## In2O3 (Ia-3) with Cl on 1.04% of the O sites (4.8×10²⁰ cm⁻³), periodic array of neutral dopants, at the undoped r2SCAN lattice, no spin-orbit coupling
LAK on r²SCAN geometries results
remark: the same calculation in HSE06 missed its lab check
Fermi level above the valence band edge: 2.739 eV
rise of the absorption edge: 0.830 eV
optical effective mass of the electrons: 0.336 m_e
unscreened plasma energy: 1.40 eV

## P-4m2 Si3Ge containing P_Si substitutional defects at 3.8×10²⁰ cm⁻³ (1.04% of all Si sites), ordered-alloy host, neutral dopant superlattice, 4 Si nearest neighbors, lattice fixed at the undoped r2SCAN value, -42m site, without SOC
TASK on r²SCAN geometries results
remark: the same calculation in HSE06 missed its lab check; another form is close in energy, and other methods may prefer it; the sampled k-points may miss some valleys
Fermi level above the valence band edge: 1.095 eV
optical effective mass of the electrons: 0.430 m_e
unscreened plasma energy: 1.10 eV

## C-doped BP (F-43m, 6.7×10²⁰ cm⁻³, 1.56% of B sites substituted), regularly spaced neutral dopants, constrained to the pristine r2SCAN cell, no SO coupling
LAK on r²SCAN geometries results
remark: the same calculation in HSE06 missed its lab check; the Fermi level is uncertain
Fermi level above the valence band edge: 1.838 eV

## MgZnO2 (Pmc21) with W on 3.12% of the Mg sites (6.6×10²⁰ cm⁻³), ordered alloy, periodic array of neutral dopants, at the undoped r2SCAN lattice, site symmetry m, no spin-orbit coupling
LAK on r²SCAN geometries results
remark: the same calculation in HSE06 missed its lab check; another form is close in energy, and other methods may prefer it
Fermi level above the valence band edge: 3.588 eV
rise of the absorption edge: 0.742 eV
optical effective mass of the electrons: 0.475 m_e
unscreened plasma energy: 1.39 eV

## S-doped InAlP2 (P4̅m2), 6.25% S_P, 1.4×10²¹ cm⁻³, ordered alloy phase, periodic dopants in the neutral charge state, undoped r2SCAN lattice vectors, spin-orbit effects omitted
LAK on r²SCAN geometries results
remark: the same calculation in HSE06 missed its lab check; the Fermi level is uncertain; the sampled k-points may miss some valleys
Fermi level above the valence band edge: 2.704 eV

## GaN (P63mc) with Zr on 6.25% of the Ga sites (2.7×10²¹ cm⁻³), periodic array of neutral dopants, at the undoped r2SCAN lattice, no spin-orbit coupling
HSE06 on r²SCAN geometries results
remark: this method missed its lab check; dopant states pin the Fermi level, so the carrier count is an estimate
Fermi level above the valence band edge: 4.733 eV
rise of the absorption edge: 1.778 eV
optical effective mass of the electrons: 0.517 m_e
unscreened plasma energy: 2.20 eV

## Se_N-doped cubic BN (F-43m) at 6.25% N-site occupancy (5.3×10^21 cm^-3), regularly spaced neutral dopants, constrained to the pristine r2SCAN cell, no SO coupling
LAK on r²SCAN geometries results
remark: the same calculation in HSE06 missed its lab check; the Fermi level is uncertain
Fermi level above the valence band edge: 5.650 eV

## In_Cd-doped wurtzite CdS (P63mc, 6.25% of Cd sites, 1.2×10²¹ cm⁻³), periodic impurity array (q = 0), undoped r2SCAN+rVV10 latt. params., w/o SOC
r2SCAN results
remark: the same calculation in HSE06 missed its lab check; the Fermi level is uncertain
Fermi level above the valence band edge: 2.732 eV
rise of the absorption edge: 1.301 eV

## Zr:MgZnO2 (Pmc2₁) at [Zr] = 6.6×10²⁰ cm⁻³, i.e. 3.12% of the Mg sites, ordered alloy phase, periodic dopants in the neutral charge state, undoped r2SCAN lattice vectors, spin-orbit effects omitted
TASK on r²SCAN geometries results
remark: the same calculation in HSE06 missed its lab check
Fermi level above the valence band edge: 4.667 eV
rise of the absorption edge: 0.897 eV
optical effective mass of the electrons: 0.513 m_e
unscreened plasma energy: 1.89 eV

## Zn2SnO4 (P4122) with Zr on 6.25% of the Zn sites (1.5×10²¹ cm⁻³), periodic array of neutral dopants, site beside 6 O, at the undoped r2SCAN lattice, site symmetry 2, no spin-orbit coupling
LAK on r²SCAN geometries results
remark: the same calculation in HSE06 missed its lab check; another form is close in energy, and other methods may prefer it
Fermi level above the valence band edge: 4.096 eV
rise of the absorption edge: 1.834 eV
optical effective mass of the electrons: 0.651 m_e
unscreened plasma energy: 2.56 eV

## Si-doped GaAlAs2 (P-4m2, 6.25% of Ga sites substituted, 6.8×10²⁰ cm⁻³), ordered alloy phase, periodic dopants in the neutral charge state, undoped r2SCAN lattice vectors, spin-orbit effects omitted
r2SCAN results
remark: the same calculation in HSE06 missed its lab check; the band is ill-defined at some k-points; the sampled k-points may miss some valleys
Fermi level above the valence band edge: 1.829 eV
rise of the absorption edge: 0.314 eV
optical effective mass of the electrons: 0.341 m_e
unscreened plasma energy: 1.66 eV

## ZnO (P63mc) with Bi on 6.25% of the Zn sites (2.6×10²¹ cm⁻³), periodic array of neutral dopants, at the undoped r2SCAN lattice, no spin-orbit coupling
r2SCAN results
remark: the same calculation in HSE06 missed its lab check; the Fermi level is uncertain
Fermi level above the valence band edge: 2.846 eV
rise of the absorption edge: 1.843 eV

## MgZnO2 (Pmc21) with Ga on 12.5% of the Mg sites (2.6×10²¹ cm⁻³), ordered alloy, periodic array of neutral dopants, at the undoped r2SCAN lattice, no spin-orbit coupling
LAK on r²SCAN geometries results
remark: the same calculation in HSE06 missed its lab check
Fermi level above the valence band edge: 4.199 eV
rise of the absorption edge: 1.370 eV
optical effective mass of the electrons: 0.602 m_e
unscreened plasma energy: 2.46 eV

## anatase TiO2 (I41/amd) with W/(W+Ti) = 3.12% (9.1×10²⁰ cm⁻³), regularly spaced neutral dopants, constrained to the pristine r2SCAN cell, no SO coupling
LAK on r²SCAN geometries results
remark: the same calculation in HSE06 missed its lab check; the band is ill-defined at some k-points; the Fermi level is uncertain
Fermi level above the valence band edge: 3.257 eV

## MgZnO2 (Pmc21) with Ga on 12.5% of the Zn sites (2.6×10²¹ cm⁻³), ordered alloy, periodic array of neutral dopants, at the undoped r2SCAN lattice, no spin-orbit coupling
r2SCAN results
remark: the same calculation in HSE06 missed its lab check
Fermi level above the valence band edge: 4.113 eV
rise of the absorption edge: 1.482 eV
optical effective mass of the electrons: 0.603 m_e
unscreened plasma energy: 2.46 eV

## Pmc21 MgZnO2 doped with 1.3×10^21 cm^-3 Zr on Mg sites (6.25% substitution), ordered alloy phase, periodic dopants in the neutral charge state, undoped r2SCAN lattice vectors, spin-orbit effects omitted
HSE06 on r²SCAN geometries results
remark: this method missed its lab check
Fermi level above the valence band edge: 5.194 eV
rise of the absorption edge: 1.379 eV
optical effective mass of the electrons: 0.560 m_e
unscreened plasma energy: 2.55 eV

## niobium-doped α-Ga2O3, R-3c, with Nb substituting for 1.56% of the Ga atoms (6.5×10²⁰ /cm³), regularly spaced neutral dopants, constrained to the pristine r2SCAN cell, no SO coupling
LAK on r²SCAN geometries results
remark: the same calculation in HSE06 missed its lab check; dopant states pin the Fermi level, so the carrier count is an estimate
Fermi level above the valence band edge: 4.002 eV

## Bi-doped Si3Ge (P-4m2, 3.12% of Ge sites substituted, 3.8×10²⁰ cm⁻³), ordered alloy phase, periodic dopants in the neutral charge state, undoped r2SCAN lattice vectors, spin-orbit effects omitted
LAK on r²SCAN geometries results
remark: the same calculation in HSE06 missed its lab check; the Fermi level is uncertain; the sampled k-points may miss some valleys
Fermi level above the valence band edge: 1.090 eV

## Br-doped ZnTe (F-43m, 6.25% of Te sites substituted, 1.1×10²¹ cm⁻³), periodic impurity array (q = 0), undoped r2SCAN+rVV10 latt. params., w/o SOC
TASK on r²SCAN geometries results
remark: the same calculation in HSE06 missed its lab check; the band is ill-defined at some k-points; the Fermi level is uncertain; the sampled k-points may miss some valleys
Fermi level above the valence band edge: 3.094 eV
rise of the absorption edge: 0.567 eV

## InGaZnO4 (R3m) with Sc on 11.1% of the Zn sites (1.4×10²¹ cm⁻³), crystal with Ga and Zn in separate layers, periodic array of neutral dopants, at the undoped r2SCAN lattice, no spin-orbit coupling
TASK on r²SCAN geometries results
remark: the same calculation in HSE06 missed its lab check
Fermi level above the valence band edge: 4.051 eV
rise of the absorption edge: 1.396 eV
optical effective mass of the electrons: 0.481 m_e
unscreened plasma energy: 1.98 eV

## wurtzite CdSe (P63mc) with I on 1.39% of the Se sites (2.4×10²⁰ cm⁻³), periodic array of neutral dopants, at the undoped r2SCAN+rVV10 lattice, no spin-orbit coupling
LAK on r²SCAN geometries results
remark: the same calculation in HSE06 missed its lab check
Fermi level above the valence band edge: 2.210 eV
rise of the absorption edge: 0.831 eV
optical effective mass of the electrons: 0.270 m_e
unscreened plasma energy: 1.12 eV

## S_N-doped cubic BN (F-43m) at 6.25% N-site occupancy (5.3×10^21 cm^-3), regularly spaced neutral dopants, constrained to the pristine r2SCAN cell, no SO coupling
r2SCAN results
remark: the same calculation in HSE06 missed its lab check; the Fermi level is uncertain
Fermi level above the valence band edge: 5.548 eV

## AlAs (F-43m) with Se on 3.12% of the As sites (6.8×10²⁰ cm⁻³), periodic array of neutral dopants, at the undoped r2SCAN lattice, no spin-orbit coupling
LAK on r²SCAN geometries results
remark: the same calculation in HSE06 missed its lab check
Fermi level above the valence band edge: 2.474 eV
optical effective mass of the electrons: 0.436 m_e
unscreened plasma energy: 1.47 eV

## Si-doped GaSb (F-43m, 6.25% of Ga sites substituted, 1.1×10²¹ cm⁻³), periodic impurity array (q = 0), undoped r2SCAN+rVV10 latt. params., w/o SOC
HSE06 on r²SCAN geometries results
remark: this method missed its lab check; the sampled k-points may miss some valleys
Fermi level above the valence band edge: 1.379 eV
rise of the absorption edge: 0.589 eV
optical effective mass of the electrons: 0.203 m_e
unscreened plasma energy: 2.73 eV

## hexagonal wurtzite CdSe (P6₃mc) containing 2.4×10²⁰ Al per cm³ on Cd sites, 1.39% of them, periodic impurity array (q = 0), undoped r2SCAN+rVV10 latt. params., w/o SOC
r2SCAN results
remark: the same calculation in HSE06 missed its lab check
Fermi level above the valence band edge: 1.922 eV
rise of the absorption edge: 0.893 eV
optical effective mass of the electrons: 0.262 m_e
unscreened plasma energy: 1.13 eV

## Cl_O-doped cubic SrTiO3 (Pm-3m) at 4.17% O-site occupancy (2.1×10^21 cm^-3), regularly spaced neutral dopants, constrained to the pristine r2SCAN cell, no SO coupling
LAK on r²SCAN geometries results
remark: the same calculation in HSE06 missed its lab check; forms that distort the whole host were lower; the Fermi level is uncertain
Fermi level above the valence band edge: 2.811 eV

## Sn-doped AlAs (F-43m, 6.8×10²⁰ cm⁻³, 3.12% of Al sites substituted), regularly spaced neutral dopants, constrained to the pristine r2SCAN cell, no SO coupling
TASK on r²SCAN geometries results
remark: the same calculation in HSE06 missed its lab check; dopant states pin the Fermi level, so the carrier count is an estimate
Fermi level above the valence band edge: 2.523 eV

## Sb-doped Si3Ge (P-4m2, 1.56% of Ge sites substituted, 1.9×10²⁰ cm⁻³), ordered alloy phase, periodic dopants in the neutral charge state, undoped r2SCAN lattice vectors, spin-orbit effects omitted
r2SCAN results
remark: the same calculation in HSE06 missed its lab check; the sampled k-points may miss some valleys
Fermi level above the valence band edge: 0.758 eV
optical effective mass of the electrons: 0.450 m_e
unscreened plasma energy: 0.760 eV